First-principles data

## ordered W0.5Mo0.5N in P3m1
PET-OMAD-S (machine-learned potential) results
minimum optical phonon frequency ω_min at the Γ point (imaginary modes negative): 55.55 1/cm

## Ti in Fm-3m
PBE results
mass density: 4.603 g cm⁻³
average nearest-neighbour interatomic distance: 2.901 Å
unit cell dimension a: 4.103 Å
mean Ti-site bond distance (CN = 12): 2.901 Å
expt.: Ti (P63/mmc): density 4.5 g/cm³ (wire); Ti (fcc, Fm-3m): a = 4.116 Å (film, nanostructure, nanocrystalline, ECR plasma sputtered on NaCl, X-ray and electron diffraction)

## HfZrNi6 in P-6m2, -1.5% biaxial strain in the (10-10) plane
MS2 results
DOS within ~0.2 eV of EF: 0.225 states/eV per atom
elastic strain energy: 5.958 meV per atom
average in-plane stress (σxx + σyy)/2 (tensile > 0): -5.751 GPa

## S4SnZr, two-dimensional crystal, +0.75% uniaxial strain in its plane, at right angles to a shortest lattice vector
PBEsol results
theoretical lowest direct bandgap: 0.836 eV